B3LYP-D4/C-PCM run on initial intermediate of acidic (H3O⁺) hydrolysis of the Si-N bond in the silicon nitride cluster SiF3-NHSiH3 in water, 2 further explicit waters, etchant at 1 mol/L, associative path; at this point: adduct finished: silicon–nitrogen separation along the bond to the leaving group = 1.731 Å, Si–O distance to the incoming group = 1.949 Å, angle θ between the newly formed bond and the bond to the leaving group (LG) = 87 °
B3LYP-D4/C-PCM run on third transition state in the aqueous cleavage of the Si-N bond of SiF3-N(CH3)2 (a cluster model of SiCN) by water, 3 further explicit waters, in pure water, associative path; at this point: 2 H transfers finished: silicon–nitrogen separation along the bond to the leaving group = 1.775 Å, unsigned wavenumber of the imaginary mode = 681 cm⁻¹
B3LYP-D4/C-PCM run on third transition structure along the Si–N scission pathway for the aqueous reaction of NH3 with silicon nitride modeled as a Si(NH2)3-NH2 cluster, 3 further explicit waters, etchant at 1 mol/L, associative path; at this point: H transfer finished: silicon–nitrogen separation along the bond to the leaving group = 2.064 Å, unsigned wavenumber of the imaginary mode = 965 cm⁻¹
B3LYP-D4/C-PCM run on TS2 of acidic (H3O⁺) aqueous hydrolysis of the Si–N bond, SiF3–NHSiH3 Si3N4 model cluster, no further explicit waters, etchant at 1 mol/L, associative path; at this point: Si-N breaks and H transfer finished: silicon–nitrogen separation along the bond to the leaving group = 2.833 Å, unsigned wavenumber of the imaginary mode = 279 cm⁻¹
B3LYP-D4/C-PCM run on fourth intermediate in the aqueous cleavage of the Si-N bond of Si(NH2)2-NH in the ring Si(NH2)2NH(SiH2NH)3 (a cluster model of silicon nitride) by HF with H3O⁺, 3 further explicit waters, etchant at 1 mol/L, its parts already together, associative path; at this point: adduct finished: silicon–nitrogen separation along the bond to the leaving group = 1.950 Å
B3LYP-D4/C-PCM run on the third intermediate in the aqueous cleavage of the Si-O bond of Si(OSiH3)3-OH (a cluster model of SiO2) by NH3, 3 further explicit waters, etchant at 1 mol/L, associative path; at this point: adduct (remark: a structure keeps a stray imaginary mode) finished: Si–N distance to the incoming group = 1.733 Å
B3LYP-D4/C-PCM run on the first transition state in the aqueous cleavage of the Si-N bond of Si(OSi(OH)3)(OH)2-NHSiH3 (a cluster model of nitride with silica on it) by two HF, 3 further explicit waters, etchant at 1 mol/L, its parts already together, associative path; at this point: Si-F forms and H transfer finished: silicon–nitrogen separation along the bond to the leaving group = 1.829 Å, unsigned wavenumber of the imaginary mode = 147 cm⁻¹, length of the partially formed Si-F bond = 2.375 Å, angle θ between the incipient bond and the bond to the leaving group (LG) = 174 °
B3LYP-D4/C-PCM run on fourth transition state in the aqueous cleavage of the Si-N bond of Si(NH2)(OH)2-N(SiH3)2 (a cluster model of silicon nitride) by HF2⁻ with NH4⁺, 3 further explicit waters, etchant at 1 mol/L, its parts already together, associative path; at this point: Si-N breaks finished: silicon–nitrogen separation along the bond to the leaving group = 2.420 Å, unsigned wavenumber of the imaginary mode = 99 cm⁻¹